First-principles data

| formula | symmetry | system | theory | remark | substitution energy [eV] |
|---|---|---|---|---|---|
| LiNbO3-type ZnSnO3 | R3c, rhombohedral | Pd_Zn, 1 in 8 | optB88-vdW | doubtful: it includes the strain energy of another functional's geometry | 3.7 |
| wurtzite-stannite Cu2CdGeS4 | - | Br_S (site 2 of 3), 1 in 16 | PBEsol+D3(BJ) | doubtful: it includes the strain energy of another functional's geometry | 1.1 |